Simulation summary

[MPB, on r2SCAN] double perovskite Sr2AlTaO6 (Fm-3m), gap: own: shortest anomalous-dispersion wavelength λ_min of a waveguide = 658 nm
[MPB, on r2SCAN with the gap of G₀W₀@r2SCAN] NbBO4 (I41/amd), gap: G0W0: shortest anomalous-dispersion wavelength λ_min of a waveguide = 552 nm
[MPB, on r2SCAN+rVV10 with the gap of HSE06] In2Te5(I) (Cc) (remark: the shortest wavelength that was tried): shortest anomalous-dispersion wavelength λ_min of a waveguide = 1037 nm
[MPB, on r2SCAN with the gap of HSE06] AlSn2Ge2TaO12 (Cmm2, No. 35): shortest anomalous-dispersion wavelength λ_min of a waveguide = 568 nm